Simulation summary

formula	space group	case	functional	remark	result
wolframite-type gallium tantalate	P2/c, monoclinic	+2.4% isotropic strain within the (001) plane	DFT (r2SCAN)	without LO-TO splitting	highest zone-center phonon 811 cm⁻¹
AgMgSrZn	R3m, rhombohedral	-	BEEF-vdW	-	volume 26.8 Å³ per atom
Ti3C2V	P63/mmc	-	SevenNet-0 (machine-learned potential)	-	bulk modulus 134 GPa
CGe₃Si₆Sn₂	C2, monoclinic	-	DFT (r2SCAN)	without LO-TO splitting	highest zone-center phonon 646 cm⁻¹